compound  space group  theory  remark  result  lab value
InSnBr$_3$  C2/m, #12  PET-MAD-S 1.6 (machine-learned potential)  -  shear modulus (Hill average) 4.27 GPa; Young's modulus (Hill average) 11.29 GPa; highest zone-centre vibration of the computed cell 166.6 cm⁻¹; Poisson's ratio (Hill average) 0.322; longitudinal speed of sound in a polycrystal 1.940 km/s; transverse speed of sound in a polycrystal 0.994 km/s  -
MgZn3S2Te2  R3m  SCAN0  -  computed band gap 2.32 eV  -
CdIn$_2$SiAs$_3$P  Cm, #8  PET-OMAD-S (machine-learned potential)  -  volume 25.2 Å³/atom  -
InB$_4$P$_3$As$_2$  Imm2, #44  DFT-HSE06  -  computed smallest direct gap 0.852 eV  -
BeHgZnSe$_3$  Imm2, #44  DFT-HSE06  -  computed smallest direct gap 1.660 eV  -
lanthanum zinc titanate  R$\bar{3}$, #148  DFT-r2SCAN  -  static permittivity 68.9  La(Zn0.5Ti0.5)O3 (alloy, P21/c): static permittivity = 34 (ceramic, at microwave frequency)
shandite-type Rh$_3$In$_2$S$_2$  -  vdW-DF3-opt1  doubtful: it includes the strain energy of another functional's geometry  energy of formation -0.59 eV/atom  -
Ba2Sc2Ag2SeS5  Cm  MACE-MPA-0 (machine-learned potential)  -  energy of formation -1.48 eV/atom  -
LiCdInSe$_3$  P1, #1  DFT-HSE06  -  lattice constant a 14.11 Å; lattice constant b 4.237 Å; lattice constant c 6.027 Å; density 4.799 g/cm³; mean distance to the nearest neighbour 2.562 Å; mean distance from Cd to its 4 nearest neighbours 2.660 Å  -
Sc$_3$HfAl$_2$Rh$_6$  Immm, #71  SevenNet-l3i5 (machine-learned potential)  -  transverse speed of sound in a polycrystal 1.811 km/s; elastic Debye temperature 243.2 K  -
SiBiSe$_3$  P$\bar{3}$1m, #162  rVV10  -  energy of formation -0.39 eV/atom  -
CsKPb2O3  C2  DFT (LDA)  -  hole mass (harmonic mean over directions) 0.324 m_e; energy of mixing from K2Pb2O3 and Cs2Pb2O3 in the I213 structure 16.83 meV/atom  -
RbNaZnO2  C2/m  DFT-PBEsol  -  volume 15.7 Å³/atom  -
Si2GeGa  Cm  DFT-HSE06  -  density of states within about 0.2 eV of the Fermi level 0.172 states/eV per atom; shear modulus (Hill average) 43.73 GPa; Young's modulus (Hill average) 105.1 GPa; Poisson's ratio (Hill average) 0.201; longitudinal speed of sound in a polycrystal 5.214 km/s; transverse speed of sound in a polycrystal 3.188 km/s  -
TiPdAl$_5$  P4/mmm, #123  SevenNet-0 (machine-learned potential)  -  elastic constant C44 26.36 GPa; Poisson's ratio (Hill average) 0.393; longitudinal speed of sound in a polycrystal 5.783 km/s; transverse speed of sound in a polycrystal 2.432 km/s; elastic Debye temperature 322.0 K  -
Te₂SeSO₈  #8  HISS  -  computed band gap 4.99 eV  -